According to r²SCAN+rVV10 with HSE06 band edges, a Pt(111) contact on SmSI(0001) (remark: this method failed a lab check: a barrier's change between two metals on one substrate; 4f levels left out) has a Schottky barrier height for electrons of 1.12 eV and a Schottky barrier height for holes of 2.06 eV.
At the r²SCAN+rVV10 with HSE06 band edges level, the Au(001)–rock salt-type BaO(001) interface shows a Schottky barrier height for electrons of 2.51 eV.
According to r²SCAN+rVV10 with HSE06 band edges, a LaB6(111) contact on TeO3(10-11) (remark: this method failed a lab check: a barrier's change between two metals on one substrate) has a Schottky barrier height for electrons of -0.323 eV and a Schottky barrier height for holes of 3.47 eV.
At the r²SCAN+rVV10 with HSE06 band edges level, monolayer PdS2 on TiN(100) (remark: this method failed a lab check: a barrier's change between two contacts, against spectra) shows a Schottky barrier height for electrons of 0.584 eV and a Schottky barrier height for holes of 1.65 eV.
At the r²SCAN+rVV10 with HSE06 band edges level, an Au(100) contact on Ba2PdF6(111), fit 2 (remark: this method failed a lab check: a barrier's change between two metals on one substrate) shows a Schottky barrier height for electrons of 2.29 eV and a Schottky barrier height for holes of 1.73 eV.
According to r²SCAN+rVV10 with HSE06 band edges, a Ta(110) contact on MgTe2O5(010) (remark: this method failed a lab check: a barrier's change between two metals on one substrate) has a Schottky barrier height for electrons of 2.12 eV and a Schottky barrier height for holes of 1.16 eV.
According to r²SCAN+rVV10 with HSE06 band edges, a ScNi2(100) contact on La2O2S(0001) (remark: this method failed a lab check: a barrier's change between two metals on one substrate) has a Schottky barrier height for electrons of 0.940 eV and a Schottky barrier height for holes of 3.14 eV.
According to r²SCAN with HSE06 band edges, MoSi2 on InGaP2(110) (remark: this method failed a lab check: a barrier's change between two contacts on one III–V crystal; this method failed a lab check: a barrier's change between two nitrides or other such compounds on Si or Ge) has a Schottky barrier height for electrons of 0.594 eV and a Schottky barrier height for holes of 1.14 eV.